With hybrid DFT (HSE06), we obtain for potassium on the cerium site (K_{Ce}) in CeNi2Al3 (P6/mmm, no. 191) (on 1 of 6 sublattice sites) a density of states within about 0.4 eV of the Fermi level of 0.597 states/eV per atom.
Calculations on chromium on the manganese site (Cr_{Mn}) (5-fold site) in Mn4N3 (I4/mmm, no. 139) (on 1 of 20 sublattice sites) with DFT (PBEsol) yield a density of states within about 0.4 eV of the Fermi level of 0.626 states/eV per atom, a spin polarisation near the Fermi level of 18.53 %, a net spin moment of the cell of 2.784 μB and a largest spin moment on one atom of 2.506 μB.
Calculations on lithium on the gallium site (Li_{Ga}) in Ta2GaC MAX phase (on 1 of 8 sublattice sites) with r2SCAN+rVV10 yield a density of states within about 0.4 eV of the Fermi level of 0.328 states/eV per atom.
With HSE12s, we obtain for boron on the sulfur site (B_{S}) in rocksalt ScS (B doping level: 6.25%) a density of states within about 0.4 eV of the Fermi level of 0.435 states/eV per atom.
With hybrid DFT (HSE06), we obtain for B2 LaIn a density of states within about 0.4 eV of the Fermi level of 0.427 states/eV per atom.
Calculations on AlW4 (I4/m, no. 87) with DFT (r2SCAN) yield a density of states within about 0.4 eV of the Fermi level of 0.446 states/eV per atom.
Calculations on TiNb2Mo3 (P4/mmm, no. 123) with HSE12 yield a density of states within about 0.4 eV of the Fermi level of 0.865 states/eV per atom.
With r2SCAN+rVV10, we obtain for K3Mn2O8 (R-3m) a density of states within about 0.4 eV of the Fermi level of 0.368 states/eV per atom, a spin polarisation near the Fermi level of 95.91 % and a largest spin moment on one atom of 0.455 μB.